| formula | case | functional | remark | result |
|---|---|---|---|---|
| atomic F adsorbed on hydroxylated MgO(111), with 13.1 bridging OH per nm² | 1.09/nm² coverage | rev-vdW-DF2//r2SCAN+rVV10 | not checked against measurements; a self-trapped state could be lower; the gap nearly closes, so it's sensitive to the cell and method; at best metastable, as a reacted form is lower in r2SCAN+rVV10 | energy of adsorption, negative when adsorption is favorable -2.59 eV; E$_{ads}$ (vs. ½ F$_2$) -1.41 eV |
| CH$_4$ on the Al-precovered (12.8 atoms nm⁻²), Al/Ni-terminated NiAl(110) surface | A = 0.94 nm² | rev-vdW-DF2 | this method missed its lab check on clean surfaces | E$_{ad}$ (negative = bound) -0.12 eV; shift in adsorption energy vs. the clean surface (positive if weaker) 0.00 eV |
| SOCl2 adsorbed on Ru(0001), with a full layer of H in fcc hollows | coverage 0.99 per nm², intact | r2SCAN+rVV10 | not checked against measurements | energy of adsorption, negative when adsorption is favorable -0.40 eV |
| HCl adsorbed on zinc-blende ZnS(110), with one H2S for each top Zn, a third of them split into SH and H | molecular adsorption, coverage 0.82 nm⁻² | r2SCAN+rVV10 | not checked against measurements; the surface is metastable, as it has a lower form; at best metastable, as a reacted form is lower in r2SCAN+rVV10 | energy of adsorption, negative when adsorption is favorable -0.46 eV |
| octafluorocyclobutane adsorbed on Si(100)-(2×1), with one Cl on each dimer atom | coverage 0.85 per nm², intact | RPBE-D3//r2SCAN+rVV10 | not checked against measurements | energy of adsorption, negative when adsorption is favorable -0.14 eV |
| Si$_2$Cl$_6$ on the Si-terminated PtSi(011) surface (axes b < a < c) | - | RPBE//rev-vdW-DF2 | the same calculation in rev-vdW-DF2 missed its lab check | E$_{ad}$ (negative = bound) 0.34 eV; ΔE$_{form}$ with HCl, SiH$_4$ and H$_2$ gases as the energy reference -3.67 eV |
| [Al(CH$_3$CH(CH$_2$)CH$_3$)2F] adsorbed on the RhAl(110) slab with both Al and Rh in its terminating layer | - | rev-vdW-DF2 | this method missed its lab check | E$_{ad}$ (negative = bound) -2.11 eV; ΔE$_f$ [Al(s), CH$_4$(g), HF(g), H$_2$(g) reference] 1.69 eV |
| phenol adsorbed on fluorinated α-Al2O3(0001), with 15.3 bridging F per nm² | coverage 0.73 per nm², intact | HSE06-D3//r2SCAN+rVV10 | not checked against measurements | energy of adsorption, negative when adsorption is favorable -0.52 eV |
| SiMe4 adsorbed on bare Ti(0001) | molecular adsorption, coverage 0.84 nm⁻² | rev-vdW-DF2 | the same calculation in r2SCAN+rVV10 missed its lab check; the program warned about an electronic state | energy of adsorption, negative when adsorption is favorable -0.62 eV |
| CHF$_3$ + bare siloxane-terminated α-quartz SiO$_2$(0001) system | molecular adsorption, coverage 0.70 nm⁻² | r2SCAN+rVV10 | not checked against measurements | energy of adsorption, negative when adsorption is favorable -0.26 eV |
| Ir(acac)(CO)2 adsorbed on Ir(111) precovered with 5.6 CO per nm² | 1.61 nm² cell, acac: acetylacetonate | r2SCAN+rVV10//rev-vdW-DF2 | the same calculation in rev-vdW-DF2 missed its lab check on clean surfaces | E$_{ad}$ (negative = bound) -2.68 eV; shift in adsorption energy vs. the clean surface (positive if weaker) 0.89 eV |
| AlEt3 adsorbed on Si0.5Ge0.5(100)-(2×1), with one H on each dimer atom | molecular adsorption, coverage 0.82 nm⁻² | RPBE-D3//r2SCAN+rVV10 | not checked against measurements; one random arrangement of the alloy; counts from the monomer, though the vapour can be largely dimers; at best metastable, as a reacted form is lower in r2SCAN+rVV10 | energy of adsorption, negative when adsorption is favorable -0.66 eV |
| N$_2$H$_4$(ads) on TiN(100) with N/Ti termination | - | r2SCAN+rVV10//rev-vdW-DF2 | the same calculation in rev-vdW-DF2 missed its lab check | E$_{ad}$ (negative = bound) -1.19 eV; formation energy relative to NH$_3$(g) and H$_2$(g) 0.86 eV |
| atomic F adsorbed on hydroxylated monoclinic ZrO2(001), with 7.5 bridging OH per nm² | coverage 0.93 per nm² | rev-vdW-DF2//r2SCAN+rVV10 | not checked against measurements; a bond of the surface opens | energy of adsorption, negative when adsorption is favorable -2.84 eV; E$_{ads}$ (vs. ½ F$_2$) -1.66 eV |
| MeSH adsorbed on bare monoclinic WO3(001) | coverage 0.92 per nm², intact | RPBE-D3//r2SCAN+rVV10 | not checked against measurements | energy of adsorption, negative when adsorption is favorable -0.87 eV |
| SiH3Cl adsorbed on Si-terminated IrSi(011) (axes b < a < c) | - | rev-vdW-DF2 | this method missed its lab check; some starts fell apart, so it may be short-lived | E$_{ad}$ (negative = bound) -0.39 eV; ΔE$_{form}$ with SiH$_4$, HCl and H$_2$ gases as the energy reference -1.15 eV |